Computed values

| crystal | case | functional | remark | result |
|---|---|---|---|---|
| amorphous HfO2 with 6.7 OH per nm² | reaction [C2H5O]* + HfCp(NMe2)3 → NMe2* + [C2H5O]Hf(C5H5)(NMe2)2 (HfCp(NMe2)3 = (cyclopentadienyl)tris(dimethylamido)hafnium) at a full inhibitor layer of ethanol (bound by EtOH + OH* → C2H5O* + H2O; 5.9 per nm²), less one molecule per cell,, 1.19 nm² cell | ωB97M-V//r2SCAN+rVV10 | not checked against measurements; in the adsorbed product the ligand only bridges to the surface; one patch of a glass that a learned potential made | reaction energy with the products still adsorbed, referenced to the separated reactants 1.13 eV |
| amorphous Al2O3 film surface carrying 7.2 fluorine atoms per nm² | reaction AlCl2* + F* + SiCl4(g) → AlCl3* + SiFCl3(g) at a top Al atom (originally bonded to 2 O and 2 F), 1.11 nm^2 surface supercell | rev-vdW-DF2//r2SCAN+rVV10 | not checked against measurements; a state may be metastable; one patch of a glass that a learned potential made; the surface is metastable, as it has a lower form | reaction energy for uptake of the ligand 0.67 eV |
| C2H4/TiN(100), clean surface | adsorbed as the whole molecule, 0.86 per square nanometre | r2SCAN+rVV10 | - | shortest C(adsorbate)-Ti(surface) bond length 2.70 Å; largest change in C–C bond distance upon adsorption 0.015 Å; largest C-H bond length change upon adsorption -0.001 Å |
| net deposition reaction MoCl4 (g) + 4 SiH3CH3 (g) -> MoSi2 (s) + 2 SiCl2 (g) + 6 H2 (g) + 4 CH3 (g) | - | rev-vdW-DF2 | this method missed its lab check, putting depositions too far uphill | electronic energy of reaction 7.12 eV; reaction free energy ΔG(T = 200 °C, pi = 1 bar for each gas) 2.27 eV; reaction free energy ΔG(T = 300 °C, pi = 1 bar for each gas) 1.41 eV; reaction free energy ΔG(T = 400 °C, pi = 1 bar for each gas) 0.54 eV |
| triply charged cation [In(NH3)3(H2O)3]³⁺ in water | octahedral, spin multiplicity 1 | B3LYP-D4/C-PCM with no outer waters | - | bond distance between In and the ammonia nitrogen 2.231 Å; distance between indium and the coordinated water oxygen 2.270 Å |
| gas-phase reaction Ru(CO)4 → Ru(CO)3 + CO | - | ωB97M(2)//PBE0-D3(BJ) | not checked against measurements | ΔrH(298 K) 171.1 kJ mol⁻¹ |
| c-BN | S dopant on a N site (S_N), charge +1, atom: N with 4 B at 1.53 to 1.58 Å, 2.6 Å from the defect | r2SCAN ΔSCF | such values missed their lab check | ΔEB(N 1s) relative to the perfect crystal 0.78 eV; initial-state term of ΔEB(N 1s) (defective minus perfect crystal) 0.84 eV; screening contribution to the N 1s binding-energy shift with respect to the pristine crystal -0.06 eV |
| a vacancy of O at the 180° domain wall on (010) in polar orthorhombic (Pca21) ZrO2 | with the tetragonal pattern reversed and the polar layers in register, which is locally Pbca, charge +2, defect at (0.25, 0.75, 0.25) of the non-polar parent's cell, 3-fold O site, one defect per 54 Å² of wall | LDA on r2SCAN+rVV10 geometries | not checked against measurements; uncorrected for its images' field, which can attract the wall | defect–domain-wall binding energy (positive = attractive) -0.006 eV; absolute value of the defect energy difference between the two domains 0.001 eV |